Simulation summary

Compound; Symmetry; Method; ε′(633 nm); Imaginary part of the relative permittivity at 633 nm
Hf₆PtAl₂; P-62m; r2SCAN; 6.2; 20
CaPd₄Au₈; I4/mmm; r2SCAN; -3.4; 14
CaZnSi₂; Cmcm; r2SCAN; 1.9; 18
Sc₄RhZnGa₂; R-3m; r2SCAN; 3.0; 15
Y₃PdAl₃Sn₂; P-62m; r2SCAN; 4.5; 19
MgWRh₂; P4/mmm; r2SCAN; -1.6; 24
ZrCoPtZn; F-43m; r2SCAN; 8.1; 19
ScRh₃Al₂; P4/mmm; r2SCAN; 0.66; 15
Y₂Ir₅SnSi₂; P4/mbm; r2SCAN; 5.5; 15
La₃Ni₄Sn₂; C2/m; r2SCAN; 0.00; 21
Au3InGa7; R-3c; r2SCAN; -27; 34
Sc₅MgAu₆; Immm; r2SCAN; -4.0; 6.5